Simulation summary

Ti5IrZn2 [I4/mmm, No. 139]; r2SCAN (remark: metallic, and in good metals electrons carry most of the heat); Pugh's ratio B/G: 2.40; compressional wave velocity: 5.45 km s⁻¹; transverse acoustic velocity: 2.82 km s⁻¹; Debye sound velocity v_D: 3.16 km s⁻¹; T_D: 377 K; minimal lattice thermal conductivity (k_min): 0.99 W/m·K